When TlP5 in Pmc21 is calculated with r²SCAN with spin–orbit coupling (remark: The undoped crystal's own electrons and holes change the coefficient by 10 μV/K or more up to 10¹⁸ per cm³ at 900 K, and the second set's often at heavier doping and lower temperature too. Those values hang on the gap, and on giving electrons and holes the same relaxation time. r2SCAN usually makes a gap too narrow. HSE06 gives these bands a gap of 1.67 eV), the undoped conductivity over relaxation time (a, 600 K) is 1.9e-05 ×10¹⁸ per Ω m s, the undoped conductivity over relaxation time (b, 600 K) is 1.9e-05 ×10¹⁸ per Ω m s and the undoped conductivity over relaxation time (c, 600 K) is 2.2e-05 ×10¹⁸ per Ω m s.
When orthorhombic CdSb in Pbca, #61 is calculated with rVV10, the formation energy is 0.0 eV per atom. When CdSb (Pbca) is measured, the formation enthalpy is -14.4 kJ/mol (298 K).
We ran r²SCAN+rVV10 shifted to the HSE06 gap on triclinic Au₂SCl₂ in P-1, #2 and found that its direct absorption at 589 nm is 51 per μm.
When tetragonal Mo₂FeGaN in P4/mmm, #123 is calculated with r²SCAN with spin–orbit coupling, the orbital moments (spins along [110], Mo) is 0.010 μB and the orbital moments (spins along [110], Fe) is 0.037 μB.
We ran DFT-HSE06 on the V_Os defect in orthorhombic Os₂Si₃ in Pbcn, #60 (on the 4c site with fractional coordinates (0, 0.04, 0.25)) and found that its transition level above valence band (+2/0) is 0.89 eV, its transition level below conduction band (+2/0) is 0.54 eV, its transition level above valence band (0/-2) is 0.98 eV and its transition level below conduction band (0/-2) is 0.44 eV.
When monoclinic Sc₂Cr₂C₃ in C2/m, #12 is calculated with r²SCAN with spin–orbit coupling, the magnetic anisotropy constant is 0.032 MJ/m³ and the magnetic anisotropy energy is 0.0083 meV per magnetic atom.
When orthorhombic NbV₅Ru₆ in Cmmm, #65 is calculated with DFT-r2SCAN, the energy above hull is 51 meV/atom.
When a Bi₂Te₂Se/antimonene heterobilayer is calculated with r²SCAN+rVV10 with HSE06 band edges (remark: unreliable, as it has next to no gap), the electron barrier from the lower sheet into the upper is -1.618 eV.
We ran DFT-r2SCAN on tetragonal LaAuZn₂Ge in I4mm, #107 and found that its quadrupole coupling size (Au) is 106 MHz, its highest NQR line (Au) is 52.8 MHz and its field gradient Vzz (Zn) is 2.77 ×10²¹ V/m².
We ran DFT-r2SCAN on the 189Os Mössbauer spectrum of monoclinic Yb₂RhOsO₆ in C2/m, #12 and found that its quadrupole coupling (Os) is 10.11 mm/s, its field gradient Vzz (Os) is 14.2 ×10²¹ V/m² and its field gradient's asymmetry (Os) is 0.62.
When VPd6In in P4/mmm is calculated with r²SCAN with spin–orbit coupling, the orbital moments (spins along c, V) is 0.010 μB and the orbital moments (spins along a, V) is 0.010 μB.
When tetragonal Sc₅Co₂RhIn₂ in P4/mbm, #127 is calculated with DFT-r2SCAN, the mean spins by Hirshfeld partitioning (Co) is 0.66 μB.